Computed values

Formula & Space group & Case & Functional & Remark & Result \\
\hline
Si3N4/Si(001) stack & - & N atom (bonded to 3 Si at 1.71 to 1.79 Å; 4.9 Å from the defect's centre; 0.2 Å into the amorphous Si3N4 from the interface) at interstitial H (charge -1; 0.8 Å into the Si from the interface) in a stack & PBEsol ΔSCF on HSE06 geometries & atoms' shifts narrowly missed their lab check; one small model of the interface & N 1s BE shift vs. the same atom without the defect -0.25 eV; initial-state term of ΔEB(N 1s) relative to the same atom in the defect-free model -0.30 eV; screening part of the defect-induced N 1s core-level shift (same atom, with vs. without the defect) 0.05 eV \\
Si-on-Al substitutional defect near the amorphous Al2O3/amorphous SiO2 heterointerface & - & 4-coordinated site (all O) in amorphous Al2O3, 0.1 Å away from interface 2 & HSE & one site in one model; one charge is only metastable; the glass itself may hold the carrier; this method missed its lab check; includes rebonding & Franck–Condon (vertical) transition level from charge 0 to +1, above Ev of a-Al2O3 2.30 eV; structural relaxation energy after vertical charging, q = 0 to q = +1 3.26 eV; ΔQ between the relaxed geometries of charge states +1 and 0 5.7 amu^½ Å \\
zircon-type ZrSiO4 & - & H in an interstitial position adjacent to Si-site Al, charge 0, atom: Al with 4 O at 1.70 to 1.80 Å, part of the defect & r²SCAN & - & ground-state partial charge on aluminum from Bader analysis 2.46 e \\
bare (110)-oriented tantalum surface & - & ordered monolayer of the sulfonic acid C10H5F17O3S (R-SO3H → RSO3* + ½ H2, R = 1H,1H,2H,2H-perfluorodecyl), surface density 2.61 molecules per nm², 1 in each cell & BEEF-vdW on rev-vdW-DF2 geometries & this kind of calculation missed its lab check; such changes were mostly too negative & Φ_coated − Φ_uncoated -1.63 eV \\
hydroxylated α-Al2O3(1-102), with 4.1 terminal OH and 4.1 bridging OH per nm², after replacing 5.8 OH per nm² by Cl & - & 1.22 nm² cell & r2SCAN+rVV10 & a rebuilt layer, which a real surface needn't reach; the starting surface has a lower form & back bonds broken per computational cell 3 \\
a-In–Ga–Zn–O with cation ratio In:Ga:Zn = 1:3:2 & - & Ga atom (bonded to 4 O; to 5 O without the defect; 2.97 Å from the defect) at interstitial H (charge -1; as H on metal; nearest metals Zn at 1.7 Å, Zn at 1.7 Å, Ga at 2.6 Å, Ga at 3.0 Å and Zn at 3.6 Å) & LAK on r2SCAN geometries & such values missed their lab check; a learned potential made the glass; usually not the lowest form at this charge & ⁷¹Ga quadrupole coupling constant (C_Q) -20.2 MHz \\
zinc-blende GeSi & F-43m & Si-site Na, ordered host, 1×10²⁰ defects per cm³ in charge state 0, spin 2S = 1 & HSE06 (partly with r2SCAN force constants) + T-matrix and Boltzmann transport & the same calculation in r2SCAN missed its lab check; leaves out scattering by the defect's spin or reorientation; the change in the bonds probably reaches beyond the atoms calculated; rough, as its spin state depends on the k-points; the real, disordered material conducts heat much less well; rough, as an atom is too loosely held to be harmonic & average rate of phonon scattering by defects at 0.5 THz 270 ns⁻¹; average rate of phonon scattering by defects at 1 THz 2.2 ns⁻¹; average rate of phonon scattering by defects at 1.5 THz 15 ns⁻¹; average rate of phonon scattering by defects at 2 THz 30 ns⁻¹; average rate of phonon scattering by defects at 3 THz 95 ns⁻¹; average rate of phonon scattering by defects at 4 THz 110 ns⁻¹ \\
amorphous Ga2O3 & - & O atom (bonded to 3 Ga; 2.08 Å from the defect) at an O vacancy with one H 2.1 Å away (charge -1; as H on metal; the missing O was bonded to 3 Ga; the metals nearest to the vacant site are Ga at 1.4 Å, Ga at 1.6 Å, Ga at 2.2 Å, Ga at 3.2 Å and Ga at 3.6 Å) & LAK on r2SCAN geometries & such values missed their lab check; a learned potential made the glass; metals trap two of the electrons & ¹⁷O quadrupole coupling constant (C_Q) 6.09 MHz \\
Al7BN8 & Cm & Ru on Al's site, an ordered alloy, on the 4b site with 4 N neighbours at a mean 1.90 Å & HSE & - & maximum stable charge state, q_max 3 e; lowest stable charge state -3 e \\
hydroxylated monoclinic HfO2(-111), with 2.3 terminal OH and 2.3 bridging OH per nm² & - & reaction O-H* + SiH2(NHtBu)2 → O-SiH2(NHtBu)* + tBuNH2 (first ligand exchange), 1.31 nm² cell & RPBE//r2SCAN+rVV10 & r2SCAN+rVV10 missed its lab check on barriers; a more strongly bound state lies off this path; the gas binds more strongly elsewhere, from where a barrier would be higher; the path ends above the lowest product, and the step's own rise may be far lower; the saddle may be that of another motion & overall kinetic barrier (largest E_later − E_earlier over all pairs of states, counting desorption) 1.27 eV \\
amorphous InGaZnO4 generated with a cooling rate of 3 K/ps & - & Ga atom (with a share of the trapped electrons; neighbours O at 1.86, 1.91 and 1.95 Å; nearest metal Ga at 2.35 Å; 1.95 Å from the defect) at an O vacancy holding one H (charge -1; as H on metal; the missing O was bonded to 3 Ga; nearest metals Ga at 1.7 Å, Ga at 2.0 Å, Ga at 2.2 Å, Ga at 3.0 Å and Zn at 3.3 Å) & HSE06 ΔSCF on r2SCAN geometries & not checked against measurements; a learned potential made the glass; metals trap two of the electrons, and in HSE06 such forms are almost never as stable as charge +1; without the cell's charged background, about 0.2 eV higher per unit of positive charge & Ga 2p XPS binding energy shift vs. the mean over Ga atoms in the defect-free film -0.15 eV \\
ZnO (P63mc) with Mn on 6.25% of the Zn sites (2.6×10²¹ cm⁻³) & - & periodic array of neutral dopants, at the undoped r2SCAN lattice, no spin-orbit coupling & LAK on r2SCAN geometries & not checked against measurements & CBM energy of the doped crystal relative to the pristine CBM, after alignment at the host cores 0.072 eV; CBM spectral weight 99 %; Mn contribution to the conduction band minimum 2.7 %; spin splitting at the bottom of the conduction band (E_minority − E_majority) 0.075 eV \\